Simulation summary

## CrRu5Si4 in P4/mmm, tetragonal, (101) face, 8.5 Å thick layer
PBEsol results
remark: not the ground state
work function φ: 4.58 eV

## Hf2ZrRh in P4/mmm, tetragonal, Zr_{i}^{0}, supercell of 32 atoms
BEEF-vdW results
average DOS within approximately ±0.4 eV of the Fermi level: 0.964 states/eV per atom

## ScCu5 in F-43m, cubic
vdW-DF3-opt1 results
average DOS within approximately ±0.4 eV of the Fermi level: 0.534 states/eV per atom

## ZrTi4NbN6 in P3m1, trigonal, V_{Nb}^{0}, supercell of 48 atoms
r²SCAN+D3(BJ)-ATM results
average DOS within approximately ±0.4 eV of the Fermi level: 0.379 states/eV per atom

## silicon monotelluride in C2, monoclinic
r²SCAN+D3(BJ) results
average volume per atom: 30.7 Å³ per atom

## TaNb2CN2 in P-6m2, hexagonal, O_{N} (next to 3 Nb and 3 Ta), 1 in every 16 substituted
r²SCAN results
average DOS within approximately ±0.4 eV of the Fermi level: 0.289 states/eV per atom

## MgZrNi2 in Amm2, orthorhombic, (010) face, 6.7 Å thick layer
r²SCAN results
calculated band gap: 0.00 eV

## Sr3Au2In7 in C2/m, monoclinic, (100) face, 5.0 Å thick layer
r²SCAN+rVV10 results
calculated band gap: 0.00 eV

## Ag3Zn3Al2 in C2/m, monoclinic
SCAN+rVV10 results
calculated band gap: 0.00 eV

## Sc4AgIn2Ga in R-3m, rhombohedral, (10-10) face, 7.0 Å thick layer
PBEsol results
work function φ: 3.67 eV

## Pb3SnSe3Te in P4mm, tetragonal, (110) face, 6.3 Å thick layer
HISS results
calculated band gap: 1.27 eV

## Ba4SrGaAl5 in P-6m2, neutral Ba vacancy (16-fold site), 44-atom cell
r²SCAN results
average DOS within approximately ±0.4 eV of the Fermi level: 0.644 states/eV per atom

## Mn3FeNi2 in P4/mmm, tetragonal, (110) face, 4.0 Å thick layer
PBEsol results
average nearest-neighbor distance ⟨dNN⟩: 2.410 angstrom
z_max − z_min of the slab's atomic positions: 2.612 angstrom
shortest interatomic distance d_min: 2.390 angstrom

## Y3Cu9Al2 in C2/m, monoclinic, Al_{Cu}^{0} (10-fold site), supercell of 28 atoms
r²SCAN results
average DOS within approximately ±0.4 eV of the Fermi level: 0.472 states/eV per atom

## Ru2AuAl3, (110)-oriented slab, roughly 11 angstroms thick, using the ordered phase's crystallographic axes, outermost aluminum atoms replaced by indium
r²SCAN results
average DOS within approximately ±0.2 eV of the Fermi level: 0.535 states/eV per atom

## KV2Br2Cl4 in C2, monoclinic
r²SCAN results
enthalpy of formation: -1.72 eV atom⁻¹

## Au6Ag2Zn3 in C2/m, monoclinic, (100) face, 4.6 Å thick layer
r²SCAN+SOC results
average DOS within approximately ±0.2 eV of the Fermi level: 0.269 states/eV per atom

## NaLiMgTe2 in Cm, monoclinic
PBEsol results
bulk modulus K: 25 GPa

## NiAu2Sb6 in P-31m, trigonal, V_{Au}^{0}, 27-atom simulation cell, with respect to the elemental phases
PET-OMat-S (machine-learned potential) results
formation energy E_f: 0.80 eV

## A15 V3Pt, Cr_{Pt}, 1 in every 8 substituted
r²SCAN results
average DOS within approximately ±0.4 eV of the Fermi level: 1.018 states/eV per atom

## Al4PAsSb2 in R3m, rhombohedral, Al_{Sb}^{0} (site 2 of 2), supercell of 32 atoms
PBEsol results
maximum local spin moment: 0.003 μB

## Au3AgCu2 in P4/mmm, tetragonal, (110) face, 8.0 Å thick layer
PBEsol results
surface energy σ: 1.34 J/m^2

## YbTl3 in Pm-3m, (111) surface, 10.9 Å film
HSE06 results
remark: doubtful
work function φ: 3.64 eV

## SrRuIrSi2 in I-4m2, tetragonal, (100) face, 12.5 Å thick layer
LDA results
work function φ: 4.22 eV